| crystal | space group | case | method | remark | result | expt. |
|---|---|---|---|---|---|---|
| tetragonal ordered Mg₀.₅Cd₀.₅O | P4/nmm | - | DFT (r2SCAN) | - | density 6.132 g cm⁻³; average nearest-neighbour interatomic distance 2.117 Å; cell parameter a 3.192 Å; c-axis length 8.969 Å; average distance from the Mg site to its 6 nearest neighbors 2.201 Å | - |
| tetragonal CdCN₂ (cadmium cyanamide) | I4̄2d | - | DFT-PBEsol | - | density 3.778 g cm⁻³; average nearest-neighbour interatomic distance 1.471 Å; cell parameter a 9.734 Å; c-axis length 5.657 Å; average distance from the Cd site to its 4 nearest neighbors 2.208 Å | - |
| monoclinic VZrS₂Se₂ | C2/m | - | r²SCAN+rVV10 | - | density 4.660 g cm⁻³; average nearest-neighbour interatomic distance 2.480 Å; cell parameter a 13.34 Å; b 3.550 Å; c-axis length 6.150 Å; lattice angle β of the conventional cell 117.0 ° | - |
| cubic V₂CrFe | Fm3̄m | - | DFT (r2SCAN) | doubtful: a missing or small moment may come from starting with too little spin, or none | density 7.407 g cm⁻³; average nearest-neighbour interatomic distance 2.481 Å; cell parameter a 5.729 Å; average distance from the Cr site to its 8 nearest neighbors 2.481 Å | - |
| monoclinic Ag₅Pd₃ | P2/m | - | DFT (r2SCAN) | - | density 10.95 g cm⁻³; average nearest-neighbour interatomic distance 2.806 Å; cell parameter a 6.966 Å; b 2.855 Å; c-axis length 6.969 Å; lattice angle β of the conventional cell 110.0 ° | - |
| Mo4CoNi3Si4 | Pm | - | DFT (r2SCAN) | - | density 8.076 g cm⁻³; average nearest-neighbour interatomic distance 2.356 Å; cell parameter a 6.011 Å; b 3.583 Å; c-axis length 6.980 Å; lattice angle β of the conventional cell 90.24 ° | - |
| orthorhombic Zn₂AsN₃ | Cmc2₁ | - | hybrid DFT (HSE06) | - | density 5.921 g cm⁻³; average nearest-neighbour interatomic distance 1.859 Å; cell parameter a 9.636 Å; b 5.596 Å; c-axis length 5.153 Å; average distance from the Zn site to its 4 nearest neighbors 2.047 Å | - |
| tetragonal TaVNi₁₂Ga₂ | I4/mmm | - | DFT (r2SCAN) | - | density 9.923 g cm⁻³; average nearest-neighbour interatomic distance 2.491 Å; cell parameter a 5.050 Å; c-axis length 14.12 Å; average distance from the V site to its 12 nearest neighbors 2.495 Å | - |
| PbHgSe2 | P4/mmm | - | DFT (r2SCAN) | - | density 8.842 g cm⁻³; average nearest-neighbour interatomic distance 2.974 Å; cell parameter a 4.226 Å; c-axis length 5.948 Å; average distance from the Hg site to its 6 nearest neighbors 2.984 Å | - |
| tetragonal LaMgBi₂ | I4/mmm | - | DFT-PBEsol | - | density 8.294 g cm⁻³; average nearest-neighbour interatomic distance 3.160 Å; cell parameter a 4.610 Å; c-axis length 21.90 Å; average distance from the La site to its 12 nearest neighbors 3.540 Å | - |
| MgTiPd4 | Cmmm | - | DFT (r2SCAN) | - | density 9.017 g cm⁻³; average nearest-neighbour interatomic distance 2.646 Å; cell parameter a 4.410 Å; b 9.398 Å; c-axis length 4.424 Å; average distance from the Pd site to its 10 nearest neighbors 2.798 Å | - |
| triclinic C₁₄H₁₄F₂N₂OZn | P1̄ | - | HSE06+D3 | - | density 1.692 g cm⁻³; average nearest-neighbour interatomic distance 1.207 Å; cell parameter a 7.555 Å; b 8.741 Å; c-axis length 9.960 Å; average distance from the F site to the atoms in its nearest-neighbour shell 1.872 Å | - |
| monoclinic ordered MgPt₂Al₀.₅Ga₁.₅ | C2/c | - | DFT (r2SCAN) | - | density 10.61 g cm⁻³; average nearest-neighbour interatomic distance 2.583 Å; cell parameter a 8.059 Å; b 19.39 Å; c-axis length 5.867 Å; lattice angle β of the conventional cell 133.3 ° | - |
| monoclinic LiFeBr₂I₂ | C2 | - | hybrid DFT (HSE06) | - | density 3.343 g cm⁻³; average nearest-neighbour interatomic distance 2.455 Å; cell parameter a 9.132 Å; b 11.21 Å; c-axis length 6.394 Å; lattice angle β of the conventional cell 133.7 ° | - |
| Ti3GeSi5 | I4mm | - | DFT (r2SCAN) | - | density 4.554 g cm⁻³; average nearest-neighbour interatomic distance 2.638 Å; cell parameter a 3.217 Å; c-axis length 25.14 Å; average distance from the Ti site to its 10 nearest neighbors 2.703 Å | - |
| rhombohedral SrP₂PtO₆ | R3̄m | - | DFT (r2SCAN) | - | density 5.731 g cm⁻³; average nearest-neighbour interatomic distance 1.793 Å; cell parameter a 5.209 Å; c-axis length 16.30 Å; average distance from the P site to its 3 nearest neighbors 1.616 Å | - |
| trigonal PbZn₂Se₂Te | P3m1 | - | hybrid DFT (HSE06) | - | density 5.832 g cm⁻³; average nearest-neighbour interatomic distance 2.611 Å; cell parameter a 4.180 Å; c-axis length 23.47 Å; average distance from the Pb site to its 4 nearest neighbors 3.022 Å | - |
| monoclinic Cu₄CdSn | C2/m | - | DFT (r2SCAN) | - | density 9.098 g cm⁻³; average nearest-neighbour interatomic distance 2.592 Å; cell parameter a 9.287 Å; b 3.208 Å; c-axis length 6.321 Å; lattice angle β of the conventional cell 109.8 ° | - |
| rhombohedral TiHfCN | R3m | - | DFT (r2SCAN) | - | density 9.561 g cm⁻³; average nearest-neighbour interatomic distance 2.202 Å; cell parameter a 3.144 Å; c-axis length 15.36 Å; average distance from the Hf site to its 6 nearest neighbors 2.249 Å | - |
| Cu7Ag | Fm-3m | - | DFT (r2SCAN) | - | density 9.376 g cm⁻³; average nearest-neighbour interatomic distance 2.587 Å; cell parameter a 7.316 Å; average distance from the Cu site to its 12 nearest neighbors 2.587 Å | - |
| Cr2Ru3Cu | P4/mmm | - | DFT-PBEsol | - | density 10.42 g cm⁻³; average nearest-neighbour interatomic distance 2.546 Å; cell parameter a 2.651 Å; c-axis length 10.67 Å; average distance from the Ru site to its 12 nearest neighbors 2.607 Å | - |
| tetragonal LuPb | I4₁/amd | - | DFT-PBEsol | - | density 12.33 g cm⁻³; average nearest-neighbour interatomic distance 3.103 Å; cell parameter a 4.389 Å; c-axis length 10.69 Å; average distance from the Lu site to its 12 nearest neighbors 3.340 Å | - |
| cubic germanium monotelluride | - | - | r²SCAN+rVV10 | - | density 6.351 g cm⁻³; average nearest-neighbour interatomic distance 2.969 Å; cell parameter a 5.938 Å; average distance from the Te site to its 6 nearest neighbors 2.969 Å | density 6.16 g/cm³ (cubic, 298 K), a = 6 Å (cubic rock-salt) |
| monoclinic Mg₂AgGaTe₃Se | Cc | - | hybrid DFT (HSE06) | - | density 4.669 g cm⁻³; average nearest-neighbour interatomic distance 2.588 Å; cell parameter a 12.56 Å; b 8.851 Å; c-axis length 8.800 Å; lattice angle β of the conventional cell 90.45 ° | - |
| AlSe | Fm-3m | - | DFT (r2SCAN) | - | density 4.382 g cm⁻³; average nearest-neighbour interatomic distance 2.718 Å; cell parameter a 5.436 Å; average distance from the Al site to its 6 nearest neighbors 2.718 Å | - |
| CuAlSTe | P1 | - | DFT (r2SCAN) | - | density 4.585 g cm⁻³; average nearest-neighbour interatomic distance 2.362 Å; cell parameter a 6.888 Å; b 6.897 Å; c-axis length 8.090 Å | - |
| cubic NbGaF₃ | Pm3̄m | - | DFT (r2SCAN) | - | density 4.786 g cm⁻³; average nearest-neighbour interatomic distance 2.295 Å; cell parameter a 4.240 Å; average distance from the Nb site to its 6 nearest neighbors 2.120 Å | - |
| CaSnCd2O4 | P1 | - | DFT-PBEsol | - | density 5.495 g cm⁻³; average nearest-neighbour interatomic distance 2.129 Å; cell parameter a 5.758 Å; b 6.672 Å; c-axis length 7.606 Å | - |
| rhombohedral TiNb₅B₃ | R3 | - | DFT (r2SCAN) | - | density 6.885 g cm⁻³; average nearest-neighbour interatomic distance 2.244 Å; cell parameter a 5.503 Å; c-axis length 15.03 Å; average distance from the B site to its 6 nearest neighbors 2.251 Å | - |
| rhombohedral KYbO₂ | R3̄m | - | hybrid DFT (HSE06) | - | density 6.656 g cm⁻³; average nearest-neighbour interatomic distance 2.378 Å; cell parameter a 3.372 Å; c-axis length 18.55 Å; average distance from the K site to its 6 nearest neighbors 2.769 Å | density 6.61 g/cm³ (α-NaFeO2 type, X-ray density), a = 3.39, c = 18.49 Å (α-NaFeO2 type, X-ray powder diffraction) |
| cubic ordered Cd₀.₂₅Hg₀.₇₅S | P4̄3m | biaxial ε∥ = +1.5%, (110) plane | DFT (r2SCAN) | - | density 6.638 g cm⁻³; average nearest-neighbour interatomic distance 2.568 Å; minimum distance from Hg to its nearest neighbors 2.578 Å; distance from Hg to its farthest first-shell neighbor 2.589 Å; εzz (z normal to the (110) plane) -1.587 % | - |
| rhombohedral Mn₂CrTiS₆ | R3 | - | DFT (r2SCAN) | not the ground state | density 3.706 g cm⁻³; average nearest-neighbour interatomic distance 2.416 Å; cell parameter a 6.128 Å; c-axis length 16.62 Å; average distance from the Ti site to its 6 nearest neighbors 2.448 Å | - |